DFT results

film of aluminum (111) [Fm-3m] on hafnium oxide (10-1) [P21/c], fit 2
functional: r²SCAN+rVV10
remark: this method failed a lab check: work of separation
work of separation: 1.09 J/m²

film of zirconium digermanide (001) [Cmcm] on lithium bromide (100) [Fm-3m], fit 2
functional: r²SCAN+rVV10
shortest distance across: 2.85 Å
interface dipole: 0.362 eV